{"formula": "clean rutile SnO2(110) slab", "case": "ordered monolayer of the alcohol C10H5F17O (R-OH → RO* + H*, R = 1H,1H,2H,2H-perfluorodecyl, H* on a surface anion)", "xc": "optB88-vdW on rev-vdW-DF2 geometries", "remark": "this kind of calculation missed its lab check; sensitive to the slab's thickness", "most stable coverage by energy per molecule (among 1.86, 2.33 and 3.11) [molecules/nm²]": 1.86}
{"formula": "wurtzite AlN", "sg": "P63mc", "case": "Si on Al's site next to a vacancy of N, net spin 0 μB at charge +2 and 1 μB at charge +1", "xc": "HSE06 hybrid DFT", "remark": "the pair isn't bound at some charges; such values missed their lab check", "ΔE_rel at q = +2, initial geometry q = +1 [eV]": 0.89, "Huang–Rhys factor S for relaxation in charge state +2 from the geometry of charge state +1": 21, "1D effective phonon energy ħΩ, charge +2, +2/+1 CCD [meV]": 36, "ΔE_rel at q = +1, initial geometry q = +2 [eV]": 0.94, "Huang–Rhys factor S for relaxation in charge state +1 from the geometry of charge state +2": 20, "1D effective phonon energy ħΩ, charge +1, +2/+1 CCD [meV]": 40}
{"formula": "shorted metal-ferroelectric-metal structure of Pca2_1 Hf0.5Zr0.5O2(111) with Ru(0001) as top and bottom electrodes", "case": "6 cation planes thick, ordered alloy, hcp Ru strained to fit the film, abrupt single-domain model, polarization counted from cubic fluorite, with In in place of all the outermost cations and 1/2 O removed for each outermost cation at its top interface", "xc": "LDA on r2SCAN+rVV10 geometries", "remark": "not checked against measurements", "difference in average electron barrier height of the two interfaces (polarization up minus down) [eV]": 0.04, "ΔE (Pup state minus P_down state) [J/m2]": -0.64}
{"formula": "Hf(NH2)Cl4* → Hf(HCl)(NH)Cl3* on Hf/N-terminated HfN(100)", "xc": "rev-vdW-DF2", "remark": "this method missed its lab check; no saddle was found on the path", "ΔE_max of the proposed path vs. adsorbed reactant [eV]": 1.83}
{"formula": "monoclinic ZrO2", "case": "As_Zr, net spin 1 μB at charge 0 and 0 μB at charge -1", "xc": "r2SCAN meta-GGA", "remark": "one charge is never the lowest (negative U); the host also self-traps holes; such barriers missed their lab check, and real ones can be far lower", "ΔEb for h⁺ capture (Marcus), initial charge state -1 [eV]": 0.02}
{"formula": "In-Zn-O in the amorphous phase (In:Zn at. ratio 1:5)", "case": "O atom (bonded to 4 Zn; 2.92 Å from the defect) at an O vacancy holding one H (charge -1; as H on metal; the missing O was bonded to 1 In and 3 Zn; nearest metals Zn at 1.8 Å, Zn at 2.0 Å, Zn at 2.2 Å, In at 2.7 Å and Zn at 3.0 Å)", "xc": "LAK on r2SCAN geometries", "remark": "such values missed their lab check; a learned potential made the glass; it may ionize in a larger cell; metals trap two of the electrons, and in HSE06 such forms are almost never as stable as charge +1; includes a lasting rearrangement of the glass", "C_Q(¹⁷O) [MHz]": 2.61}
{"formula": "OH-terminated anatase TiO2(001) (4.7 terminal OH nm⁻²)", "case": "Ti atom (in C4H13N2OTi; bonded to O and 2 N, and to O of the surface) of the adsorbed product of the step O-Ti(NMe2)3* + OH → O-Ti(NMe2)2(OH)* + NMe2 (earlier: Ti(NMe2)4 binds at O-H and loses NMe2 as HNMe2), coverage 0.78 per nm²", "xc": "HSE06 ΔSCF on r2SCAN+rVV10 geometries", "remark": "its lab check passed, but had no case like this; the real surface's full reconstruction is left out; the product may have lower forms; less sure for a transition metal in a compound", "Ti 2p3/2 binding energy shift relative to the substrate peak [eV]": -2.38}
{"formula": "In-Ga-Zn oxide (amorphous, 3:1:1 metal atomic ratio)", "case": "O atom (bonded to 3 In and 1 Ga; 3.02 Å from the defect) at an O vacancy holding two H (charge +2; as one H on metal and a hydroxyl; the missing O was bonded to 3 In and 1 Zn; nearest metals In at 2.1 Å, In at 2.2 Å, Zn at 2.7 Å, In at 2.7 Å and Zn at 2.9 Å)", "xc": "LAK on r2SCAN geometries", "remark": "such values missed their lab check; a learned potential made the glass", "C_Q(¹⁷O) [MHz]": -1.02}
{"formula": "the gas-phase insertion GeCl4 + GeH2 → GeH2ClGeCl3", "xc": "ωB97M-V//ωB97X-D3(BJ)", "Eckart tunneling coefficient of the highest-lying transition state at 100 °C": 1, "Eckart tunneling coefficient of the highest-lying transition state at 200 °C": 1, "Eckart tunneling coefficient of the highest-lying transition state at 300 °C": 1, "Eckart tunneling coefficient of the highest-lying transition state at 400 °C": 1}
{"formula": "C on O's site with added H near the interface of amorphous Al2O3 on amorphous In3GaZn2O8", "case": "2.3 Å into the amorphous In3GaZn2O8 from interface 1", "xc": "r2SCAN meta-GGA", "remark": "one site in one model; includes a wider rearrangement of the stack; an unsure charge correction; the passivant doesn't stay bonded at the defect; its depth differs with its charge; not checked against measurements", "E_reaction (passivation, H2 reservoir) at EF = E_midgap of amorphous In3GaZn2O8, negative for exothermic [eV]": -1.39}
{"formula": "reaction Ni(dmap)2* → Ni(CH3N(CH3)CH2C(CH3)O)(dmap)* + H* on Al/Ni-terminated NiAl(110) precovered with 7.3 CH3 per nm²", "case": "1.64 nm² cell, dmap: 1-dimethylamino-2-propoxide", "xc": "harmonic transition-state theory on optB88-vdW//rev-vdW-DF2", "remark": "the same calculation in rev-vdW-DF2 missed its lab check on clean surfaces' barriers; may be too fast, as any rise to the separated fragments isn't counted", "log10 of the forward rate coefficient in s⁻¹ at 200 °C": -1.9, "log10 of the forward rate coefficient in s⁻¹ at 300 °C": 0.8, "log10 of the forward rate coefficient in s⁻¹ at 400 °C": 2.6, "log₁₀ of the reaction probability per gas-surface collision at 300 °C, without blocking by the layer": -8.3}
{"formula": "Ga-Zn-O in the amorphous phase (Ga:Zn at. ratio 1:2)", "case": "O atom (bonded to 1 Ga and 3 Zn at 1.86 to 2.11 Å), defect-free, quenched sample 5", "xc": "LAK on r2SCAN geometries", "remark": "such values missed their lab check; a learned potential made the glass; the sign means little, as η is near 1", "C_Q(¹⁷O) [MHz]": -2.03}
{"formula": "Ga-Zn-O in the amorphous phase (Ga:Zn at. ratio 1:5)", "case": "O atom (neighbours Ga at 1.98 Å (which has 4 O), Zn at 1.99 Å (4 O), Zn at 2.01 Å (4 O), Zn at 2.01 Å (4 O); 2.51 Å from the defect) at interstitial H (charge -1; as H on metal; nearest metals Zn at 1.7 Å, Ga at 1.8 Å, Zn at 2.2 Å, Zn at 3.0 Å and Zn at 3.1 Å)", "xc": "r2SCAN meta-GGA", "remark": "such values missed their lab check; a learned potential made the glass; usually not the lowest form at this charge", "C_Q(¹⁷O) [MHz]": 3.34, "electric-field-gradient (EFG) asymmetry η": 0.64}
{"formula": "beta-Ga2O3", "sg": "C2/m", "case": "F on O's site next to Fe on Ga's site, charge 0, spin 2, on the O site with 3 Ga at a mean 1.91 Å and the Ga site with 6 O at a mean 2.00 Å, about C1 symmetry, nucleus: Ga with 4 O at 1.81 to 1.86 Å, 3.37 Å from the atom with the most spin", "xc": "PBEsol on HSE06 geometries", "⁶⁹Ga quadrupolar coupling constant CQ [MHz]": 16.9, "atomic spin population (Voronoi partitioning) [electrons]": 0.007}
{"formula": "gaseous SeF4", "case": "name: selenium tetrafluoride", "xc": "binary-encounter-Bethe (BEB) theory on G0W0 levels//ωB97X-D3(BJ)", "remark": "not checked against measurements", "total ionization cross section at an incident electron energy of 15 eV [Å²]": 0.0735, "total ionization cross section at an incident electron energy of 20 eV [Å²]": 1.05, "total ionization cross section at an incident electron energy of 30 eV [Å²]": 3.44, "total ionization cross section at an incident electron energy of 50 eV [Å²]": 6.12, "total ionization cross section at an incident electron energy of 70 eV [Å²]": 7.27, "total ionization cross section at an incident electron energy of 100 eV [Å²]": 7.80}
{"formula": "CO adsorbates on θ-CuAl2(101) with Al/Cu termination", "case": "1.41 nm² cell", "xc": "optB88-vdW//rev-vdW-DF2", "remark": "not checked against measurements; at best metastable in rev-vdW-DF2; a forced packing, past saturation", "integral adsorption energy per adsorbate at 15.6 nm⁻² (negative if bound) [eV]": -0.53}